DFT results

Crystal & Symmetry & Functional & Remark & Energy of mixing from Cs2Sn2Cl5I and Cs2Sn2Br5I in the Amm2 structure [meV/atom] \\
\hline
ordered CsSnBr$_{1.5}$ClI$_{0.5}$ & #38 & HSE06 & doubtful: the cell and its end members may not have kept one structure & 4.662 \\
ordered CsSnBr$_{2}$Cl$_{0.5}$I$_{0.5}$ & #38 & SevenNet-l3i5 (machine-learned potential) & doubtful: the cell and its end members may not have kept one structure & -1.179 \\
ordered CsSnBrCl$_{1.5}$I$_{0.5}$ & #38 & LDA & doubtful: the cell and its end members may not have kept one structure & -4.651 \\